{"formula": "ZrSiO4", "sg": "I4_1/amd", "case": "F_O–P_Si", "xc": "HSE06", "remark": "some electrons of F_O–P_Si(-4) may be the host's own", "M_tot (q = -4) [μ_B]": 0}
{"formula": "2H-MoS2", "sg": "P63/mmc", "case": "Cl on S's site next to Ta on Mo's site", "xc": "HSE06", "M_tot (q = 0) [μ_B]": 0, "M_tot (q = -1) [μ_B]": 1}
{"formula": "GaN", "case": "C_Ga–Sn_Ga", "xc": "HSE06", "M_tot (q = +2) [μ_B]": 0, "M_tot (q = 0) [μ_B]": 0}
{"formula": "4H-SiC", "case": "P_Si–O_i", "xc": "HSE06", "M_tot (q = +1) [μ_B]": 0, "M_tot (q = -1) [μ_B]": 0}
{"formula": "monoclinic HfO2", "sg": "P21/c", "case": "In on Hf's site next to La on Hf's site", "xc": "HSE06", "remark": "the host may rearrange around In_Hf–La_Hf(0)", "M_tot (q = 0) [μ_B]": 0}
{"formula": "ordered Hf0.5Zr0.5O2", "sg": "Pc", "case": "Mg_Hf–Si_Hf, an ordered alloy", "xc": "HSE06", "M_tot (q = -2) [μ_B]": 0}
{"formula": "h-BN", "sg": "P63/mmc", "case": "N on B's site", "xc": "HSE06", "remark": "the host may rearrange around N_B(-1)", "M_tot (q = -1) [μ_B]": 1}
{"formula": "monoclinic ZrO2", "sg": "P21/c", "case": "Cl on O's site next to Hf on Zr's site", "xc": "HSE06", "remark": "Cl_O–Hf_Zr(+3) has rearranged away from the named sites; the host may rearrange around Cl_O–Hf_Zr(+3)", "M_tot (q = +3) [μ_B]": 0}
{"formula": "A-La2O3", "case": "Sr_La–Y_La", "xc": "HSE06", "M_tot (q = 0) [μ_B]": 1, "M_tot (q = -1) [μ_B]": 0}
{"formula": "wurtzite ZnO", "sg": "P63mc", "case": "Ag on Zn's site next to N on O's site", "xc": "HSE06", "M_tot (q = +3) [μ_B]": 1, "M_tot (q = +2) [μ_B]": 2, "M_tot (q = 0) [μ_B]": 2, "M_tot (q = -1) [μ_B]": 1}
{"formula": "diamond cubic Si", "sg": "Fd-3m", "case": "Au on Si's site next to S on Si's site", "xc": "HSE06", "remark": "another spin is within 0.1 eV", "M_tot (q = +1) [μ_B]": 2}
{"formula": "α-quartz SiO2", "case": "F_i center", "xc": "HSE06", "remark": "F_i(+1) can rearrange into a lower defect; F_i can rearrange into a lower defect", "M_tot (q = +1) [μ_B]": 0}